First-principles data

PBEsol+D3(BJ) predicts that tellurium in P3$_{1}$21 (remark: doubtful: it relaxed to a cell whose proportions differ from the given one's by over 8%) has a lowest optical phonon at the zone centre (negative if imaginary) of 75.48 cm⁻¹.

HISS predicts that Sr$_{2}$CuO$_{4}$ in I4/mmm has a lowest optical phonon at the zone centre (negative if imaginary) of 128.3 cm⁻¹.

GGA-PBEsol gives Gd$_{3}$ScN in Pm$\bar{3}$m a lowest optical phonon at the zone centre (negative if imaginary) of 94.25 cm⁻¹.

HSE12s gives KAgSe in Cmcm a lowest optical phonon at the zone centre (negative if imaginary) of 44.57 cm⁻¹.